Computed values

Si(100)-(2×1), with one H on each dimer atom, etch step (*Si)2(*SiH)Si• + CH3F(g) → (*Si)2(*SiH)SiF + CH3(g) (the dangling bond taking F from CH3F), 1.18 nm² cell
functional: r²SCAN+rVV10
Si-F distance at the transition state (a bond that the reaction forms): 1.95 Å
F-C distance at the transition state (a bond that the reaction breaks): 1.65 Å
lower bound on the transition state's imaginary frequency: 732 cm-1